When oxygen vacancy with incorporated nitrogen near the interface of amorphous SiO₂ on amorphous InGaZnO₄, model 2 (a-InGaZnO₄ side of interface 1, d = 1.2 Å) is calculated with hybrid DFT (HSE06) (remark: one site in one model; the defect moves or rebonds away from this site; a nearby site is lower; a lower structure may be missing; an unsure charge correction; not checked against measurements), the energy gain on capture of a free N atom (positive if bound), Fermi level at the a-InGaZnO₄ valence band maximum is 2.69 eV.